Task: estimate the r2SCAN result for β-NaFeO2-type LGSe.
Answer: shear modulus μ 19 GPa and tensile modulus 50 GPa

Q: What does r2SCAN give for rock-salt cadmium sulphide (No. 225)?
A: The shear modulus μ is 39 GPa and the tensile modulus is 100 GPa.
When CdS (P63mc) is measured, the shear modulus is 15 GPa and the Young's modulus is 45 GPa.

Q: What does r2SCAN give for Zr₄Ta₂C₅ (No. 12)?
A: The shear modulus μ is 158 GPa and the tensile modulus is 382 GPa.

Q: What does r2SCAN+rVV10 give for ZnC₄H₂O₄·2H₂O (No. 14)?
A: The shear modulus μ is 23 GPa and the tensile modulus is 59 GPa.

Task: estimate the r2SCAN result for Ti₆Co₅Cu (No. 71).
Answer: shear modulus μ 78 GPa and tensile modulus 200 GPa

Task: estimate the r2SCAN result for CoPt₅ (No. 123).
Answer: shear modulus μ 80 GPa and tensile modulus 218 GPa

Task: estimate the r2SCAN+U result for ludwigite-type Ni₂AlO₂(BO₃).
Answer: shear modulus μ 98 GPa and tensile modulus 253 GPa

Q: What does r2SCAN give for BaPd₂Zn₃ (No. 191)?
A: The shear modulus μ is 26 GPa and the tensile modulus is 70 GPa.

Task: estimate the r2SCAN result for YSc₃Ni₄ (No. 11).
Answer: shear modulus μ 27 GPa and tensile modulus 74 GPa

Q: What does r2SCAN give for Fe₅Pt₆Ga (No. 71)?
A: The shear modulus μ is 86 GPa and the tensile modulus is 229 GPa.

Q: What does r2SCAN give for NiSn₂ (No. 58)?
A: The shear modulus μ is 27 GPa and the tensile modulus is 72 GPa.

Task: estimate the r2SCAN result for SrFe2AsP (I4mm).
Answer: shear modulus μ 38 GPa and tensile modulus 96 GPa

Q: What does r2SCAN give for CaPbTi2O6 (Amm2)?
A: The shear modulus μ is 51 GPa and the tensile modulus is 130 GPa.

Task: estimate the r2SCAN result for Pd6Au5As (P4mm).
Answer: shear modulus μ 23 GPa and tensile modulus 67 GPa

Q: What does PBEsol give for ScZr₅N₄ (No. 12)?
A: The shear modulus μ is 93 GPa and the tensile modulus is 239 GPa.

Task: estimate the r2SCAN+rVV10 result for La₂Cu₂In (No. 127).
Answer: shear modulus μ 22 GPa and tensile modulus 59 GPa